DFT results

DFT (PBEsol) run on Hg2CdTe3 (space group P3m1, #156), in the Hg2ZnTe3 lattice (remark: doubtful: the k-mesh, or the interpolation on it, may be too coarse) finished: Voigt–Reuss–Hill shear modulus = 10.24 GPa, Hill-averaged Young's modulus = 28.99 GPa, elastic constant C11 = 74.58 GPa, elastic constant C12 = 52.92 GPa, elastic constant C13 = 44.53 GPa, elastic constant C33 = 81.40 GPa
PET-OMat-S (machine-learned potential) run on AlGaAsN (space group I212121, #24) finished: Voigt–Reuss–Hill shear modulus = 62.25 GPa, Hill-averaged Young's modulus = 155.1 GPa, Poisson's ratio (Hill) = 0.245, polycrystalline longitudinal elastic wave velocity vl = 6.247 km/s, polycrystalline shear wave velocity = 3.629 km/s, Debye temperature from elastic constants = 472.8 K
PET-OMat-S (machine-learned potential) run on Ta2ZrN3 (space group P-6, #174) finished: Voigt–Reuss–Hill shear modulus = 161.4 GPa, Hill-averaged Young's modulus = 403.4 GPa, elastic constant C11 = 456.3 GPa, elastic constant C12 = 185.3 GPa, elastic constant C13 = 142.0 GPa, elastic constant C33 = 575.4 GPa
DFT (PBE) run on CdMgSn2O6 (space group R3, #146) finished: Voigt–Reuss–Hill shear modulus = 55.75 GPa, Hill-averaged Young's modulus = 146.5 GPa, elastic constant C11 = 255.9 GPa, elastic constant C12 = 119.4 GPa, elastic constant C13 = 72.70 GPa
PET-MAD-S 1.6 (machine-learned potential) run on CdSiAs2 (space group P3m1, #156) finished: Voigt–Reuss–Hill shear modulus = 22.71 GPa, Hill-averaged Young's modulus = 60.30 GPa, elastic constant C11 = 82.91 GPa, elastic constant C12 = 46.73 GPa, elastic constant C13 = 36.78 GPa, elastic constant C33 = 123.1 GPa
GFN1-xTB (tight binding) run on GaAlP2 (space group P3m1) finished: Voigt–Reuss–Hill shear modulus = 37.55 GPa, Hill-averaged Young's modulus = 95.24 GPa, elastic constant C11 = 123.3 GPa, elastic constant C12 = 47.00 GPa, elastic constant C13 = 32.56 GPa, elastic constant C33 = 145.2 GPa
PET-MAD-S 1.6 (machine-learned potential) run on Li3BiO4 (space group Pmn21, #31) finished: Voigt–Reuss–Hill shear modulus = 31.15 GPa, Hill-averaged Young's modulus = 80.80 GPa, Poisson's ratio (Hill) = 0.297, polycrystalline longitudinal elastic wave velocity vl = 4.588 km/s, polycrystalline shear wave velocity = 2.466 km/s, Debye temperature from elastic constants = 359.0 K
DFT-LDA run on InGa2Sb3 (space group P3m1, #156) (remark: doubtful) finished: Voigt–Reuss–Hill shear modulus = 26.88 GPa, Hill-averaged Young's modulus = 68.72 GPa, elastic constant C11 = 88.86 GPa, elastic constant C12 = 35.31 GPa, elastic constant C13 = 28.52 GPa, elastic constant C33 = 102.5 GPa